Computed values

formula, system, theory, remark, energy of the molecule beside the bond before it reacts (relative to the free gas and the empty glass) [eV]
glassy Al2SiO5, "reaction Al-O + HF → Al-F + H-O of one molecule with one Al-O bond, cleavage of one 1.72 Å bond chosen for a low-lying transition state, between an attacked Al bonded to 4 O and a leaving O bonded to 1 Si and 1 Al with a bond angle of 121°", r2SCAN+rVV10, not checked against measurements; a learned potential made the glass; the search is unsure in glasses with a metal, -0.62
amorphous hydrogenated silicon carbonitride (a-SiCN:H) containing 39 at.% hydrogen (Si36N22C28H54 model), "reaction Si-CH3 + HCl → Si-Cl + CH4 of one molecule with one Si-CH3 bond, at one 1.87 Å bond taken as typical, where the attacked silicon bonds to 1 H and 3 C and the departing carbon to 3 H and 1 Si, making angles of 105°, 113° and 114° with the bond", PBE0-D3(BJ) on r2SCAN+rVV10 geometries, not checked against measurements; the glass is a bond-switching model, -0.61
amorphous SiBCN with 8% H (modelled as Si28B24N54C8H10), "reaction Si-N + H2 → Si-H + H-N of one molecule with one Si-N bond, at one 1.77 Å bond picked as typical, with the attacked Si bonded to 4 N, and the leaving N to 1 B and 2 Si at angles of 110° and 130° to the bond", r2SCAN on r2SCAN+rVV10 geometries, not checked against measurements; the glass is a bond-switching model; this glass's gap and easiest reactions may be those of defects, -0.06
carbon-doped oxide (SiCOH) with one CH3 per Si (amorphous Si22C22O33H66 model), "reaction Si-O + HBr → Si-Br + H-O of one molecule with one Si-O bond, cleavage of one 1.65 Å bond chosen for a low-lying product, between an attacked Si bonded to 3 O and 1 C and a leaving O bridging 2 Si at an angle of 128°", r2SCAN+rVV10, not checked against measurements; the glass is a bond-switching model, -0.19
amorphous ZrO2, "reaction Zr-O + H2 → Zr-H + H-O of one molecule with one Zr-O bond, at one 2.07 Å bond picked for a low transition state, with the attacked Zr bonded to 6 O, and the leaving O to 3 Zr at angles of 126° and 129° to the bond", r2SCAN+rVV10, not checked against measurements; a learned potential made the glass; other bonds change too; the search is unsure in glasses with a metal, 0.48
glassy Si3N4, "reaction Si-N + H2S → Si-SH + H-N of one molecule with one Si-N bond, one bond chosen for a low-lying TS, d(Si–N) = 1.82 Å, ∠Si–N–Si = 90° and 134° from this bond, 4 N on the attacked Si, 3 Si on the leaving N", r2SCAN+rVV10, not checked against measurements; a learned potential made the glass; other bonds change too; the molecule is no longer intact at the start, 2.88
glassy SiO2, "reaction Si-O + H2O → Si-OH + H-O of one molecule with one Si-O bond, for one 1.61 Å Si–O bond chosen for its low-energy transition state, attacked Si coordinated by 4 O, leaving O by 2 Si, Si–O–Si angle 132°", PBE0-D3(BJ) on r2SCAN+rVV10 geometries, not checked against measurements; a learned potential made the glass, -0.33
porous low-k organosilicate glass (SiCOH) with two methyl groups per three Si atoms (simulated as Si27C18O45H54), "reaction Si-O + NH3 → Si-NH2 + H-O of one molecule with one Si-O bond, site selected as typical, Si–O distance 1.62 Å, first shell of 3 O and 1 C for the attacked Si and 2 Si for the leaving O, Si–O–Si = 152°", PBE0-D3(BJ) on r2SCAN+rVV10 geometries, not checked against measurements; the glass is a bond-switching model, -0.38
hydrogenated amorphous SiC with 42 atomic percent hydrogen (simulated as Si40C44H60), "reaction Si-H + H2 → Si-H + H2 of one molecule with one Si-H bond, at one Si–H bond of length 1.5 Å chosen for an energetically low product, with nearest neighbours 1 H and 3 C for the attacked atom and 1 Si for the leaving atom", rev-vdW-DF2 on r2SCAN+rVV10 geometries, not checked against measurements; the glass is a bond-switching model, -0.09
glassy CaMgSi2O6, "reaction Si-O + H2O → Si-OH + H-O of one molecule with one Si-O bond, single typical site, bond length 1.62 Å, target Si coordination: 4 O, leaving O coordination: 1 Si and 2 Ca, angles to the bond at O: 94°, 108°", r2SCAN+rVV10, not checked against measurements; a learned potential made the glass; other bonds change too; the search is unsure in glasses with a metal, -0.08
glassy Hf2Si2O5N2, "reaction Si-O + HF → Si-F + H-O of one molecule with one Si-O bond, at one 1.64 Å bond picked for a low transition state and for a low product, with the attacked Si bonded to 3 O and 1 N, and the leaving O to 1 Si and 2 Hf at angles of 90° and 138° to the bond", r2SCAN on r2SCAN+rVV10 geometries, not checked against measurements; a learned potential made the glass; the search is unsure in glasses with a metal, -0.43
BPSG with an atomic ratio B:P:Si = 3:2:14 (modeled as Si28B6P4O75), "reaction Si-O + NH3 → Si-NH2 + H-O of one molecule with one Si-O bond, a single typical 1.61 Å bond between the attacked Si (bound to 4 O) and the leaving O (bound to 2 Si, bond angle 139°)", rev-vdW-DF2 on r2SCAN+rVV10 geometries, not checked against measurements; the glass is a bond-switching model, -0.47
P-doped amorphous SiO2 (PSG) with eight Si atoms for every P atom (simulation cell Si32P4O74), "reaction P=O + HF → P(F)-OH of one molecule with one P=O bond, at a 1.45 Å bond chosen as representative, where the P under attack has four O neighbors at 1.45, 1.55, 1.55 and 1.59 Å and the O of the double bond is bonded to 1 P", rev-vdW-DF2 on r2SCAN+rVV10 geometries, not checked against measurements; the glass is a bond-switching model, -0.65
a-SiO_x with x = 1.5 (simulation cell: Si44O66), "reaction Si-Si + NH3 → Si-NH2 + H-Si of one molecule with one Si-Si bond, at one 2.42 Å Si–Si bond selected for a low-lying TS, attacked centre linked to 2 O and 2 Si, leaving centre to 2 O and 2 Si with its back bonds at 101°, 105° and 125° to that bond", rev-vdW-DF2 on r2SCAN+rVV10 geometries, not checked against measurements; the glass is a bond-switching model; other bonds change too, -0.20
organosilicate glass (SiCOH) with 25% of the bridging O atoms replaced by CH2 (Si32C16O48H32 supercell), "reaction Si-O + HCl → Si-Cl + H-O of one molecule with one Si-O bond, one bond selected for low E_TS, r = 1.63 Å, θ(Si–O–Si) = 130°, nearest neighbors of attacked Si: 3 O and 1 C, of leaving O: 2 Si", PBE0-D3(BJ) on r2SCAN+rVV10 geometries, not checked against measurements; the glass is a bond-switching model, -0.50
a-SiO_x with x = 1.75 (simulation cell: Si40O70), "reaction Si-O + H2O → Si-OH + H-O of one molecule with one Si-O bond, at one 1.64 Å bond picked for a low transition state and for a low product, with the attacked Si bonded to 3 O and 1 Si, and the leaving O to 2 Si at an angle of 139° to the bond", rev-vdW-DF2 on r2SCAN+rVV10 geometries, not checked against measurements; the glass is a bond-switching model, -0.33
amorphous silicon oxycarbide with 9% C and no H (modelled as Si42C10O64), "reaction Si-C + NH3 → Si-NH2 + H-C of one molecule with one Si-C bond, at one 1.94 Å bond picked for a low transition state, with the attacked Si bonded to 3 O and 1 C, and the leaving C to 4 Si at angles of 106°, 110° and 114° to the bond", r2SCAN on r2SCAN+rVV10 geometries, not checked against measurements; the glass is a bond-switching model, -0.51
"amorphous silicon nitride with 20 at.% incorporated H (SiN:H, simulated as Si44N62H26)", "reaction Si-H + H2O → Si-OH + H2 of one molecule with one Si-H bond, one 1.48 Å bond chosen for a low-energy saddle point, first coordination shell 1 H + 3 N around the attacked Si and 1 Si around the leaving H", rev-vdW-DF2 on r2SCAN+rVV10 geometries, not checked against measurements; the glass is a bond-switching model, -0.78
FSG (SiOF) with 7 at.% F (modeled as Si36F8O68), "reaction Si-O + NH3 → Si-NH2 + H-O of one molecule with one Si-O bond, a single typical 1.62 Å bond between the attacked Si (bound to 4 O) and the leaving O (bound to 2 Si, bond angle 141°)", PBE0-D3(BJ) on r2SCAN+rVV10 geometries, not checked against measurements; the glass is a bond-switching model, -0.40
glassy Na2Si2O5, "reaction Na-O + H2O → Na-OH + H-O of one molecule with one Na-O bond, at one 2.2 Å bond picked for a low transition state and for a low product, with the attacked Na bonded to 3 O, and the leaving O to 1 Si and 2 Na at angles of 87° and 145° to the bond", rev-vdW-DF2 on r2SCAN+rVV10 geometries, not checked against measurements; a learned potential made the glass; other bonds change too; the search is unsure in glasses with a metal, -1.11
OSG (SiCOH) with one methyl group per three Si atoms (modeled as Si30C10O55H30), "reaction Si-CH3 + HCl → Si-Cl + CH4 of one molecule with one Si-CH3 bond, one typical bond, r = 1.84 Å, θ(Si–C–X) = 107°/113°/114°, nearest neighbors of attacked Si: 3 O and 1 C, of leaving C: 3 H and 1 Si", r2SCAN+rVV10, not checked against measurements; the glass is a bond-switching model, -0.40
glassy Y2O3, "reaction Y-O + H2O → Y-OH + H-O of one molecule with one Y-O bond, at one 2.27 Å bond picked for a low product and as typical, with the attacked Y bonded to 7 O, and the leaving O to 4 Y at angles of 93°, 123° and 133° to the bond", PBE0-D3(BJ) on r2SCAN+rVV10 geometries, not checked against measurements; a learned potential made the glass; other bonds change too; the search is unsure in glasses with a metal, 0.36
Si40O40N18C10H14 model of amorphous SiOCN with 11 at.% hydrogen, "reaction Si-N + HCl → Si-Cl + H-N of one molecule with one Si-N bond, for one typical Si–N bond of length 1.72 Å, Si bound to 2 O and 2 N, departing N bound to 3 Si, Si–N–Si angles of 122° and 127° to this bond", r2SCAN+rVV10, not checked against measurements; the glass is a bond-switching model, 0.50
glassy Al2O3, "reaction Al-O + H2 → Al-H + H-O of one molecule with one Al-O bond, for cleavage of one 1.83 Å bond chosen for its low transition- and final-state energies, with attack on Al bound to 5 O and the leaving O bridging 3 Al at 118° and 148° to the cleaved bond", rev-vdW-DF2 on r2SCAN+rVV10 geometries, not checked against measurements; a learned potential made the glass; other bonds change too; the search is unsure in glasses with a metal; includes a lasting rearrangement of the glass, 0.31